rev-vdW-DF2 run on bare Co(0001), ordered monolayer of the alkyne C14H26 (R-C≡CH → RCC* + ½ H2, R = dodecyl), 4.76 molecules per nm², 1 per cell (remark: this kind of calculation missed its lab check; such tilts were far too large) finished: tilt of the tails from the surface normal = 34 degrees
rev-vdW-DF2 run on bare monoclinic WO3(001), ordered monolayer of the thiol C12H23F3S (R-SH → RS* + H*, R = 12,12,12-trifluorododecyl, H* on a surface anion), 1.84 molecules per nm², 1 per cell (remark: this kind of calculation missed its lab check; such tilts were far too large; protons moved, so the layer isn't quite the equation's product) finished: tilt of the tails from the surface normal = 70 degrees
rev-vdW-DF2 run on bare wurtzite ZnO(10-10), ordered monolayer of the phosphonic acid C12H27O3P (R-PO(OH)2 → RPO3H* + H*, R = dodecyl, H* on a surface anion), areal density 2.98 nm⁻², 1-molecule supercell (remark: this kind of calculation missed its lab check; such tilts were far too large; protons moved, so the layer isn't quite the equation's product) finished: tilt of the tails from the surface normal = 56 degrees
rev-vdW-DF2 run on bare m-HfO₂(1̄11) surface, ordered monolayer of the alcohol C8H18O (R-OH → RO* + H*, R = octyl, H* on a surface anion), areal density 2.29 nm⁻², 1-molecule supercell (remark: this kind of calculation missed its lab check; such tilts were far too large) finished: tilt of the tails from the surface normal = 67 degrees